{"compound": "Cu3Al", "space_group": "I4/mmm", "method": "r2SCAN", "current spin polarization (I_maj − I_min)/(I_maj + I_min) [%]": 0.00, "minimum plasma energy ħω_p over all directions [eV]": 8.28, "maximum directional plasma frequency ωp,max [eV]": 8.91, "product of bulk resistivity and electron mean free path [10⁻¹⁶ Ω m²]": 7.2, "ρλ along the best axis [10⁻¹⁶ Ω m²]": 7.2, "ρ0λ along the worst transport axis [10⁻¹⁶ Ω m²]": 7.3}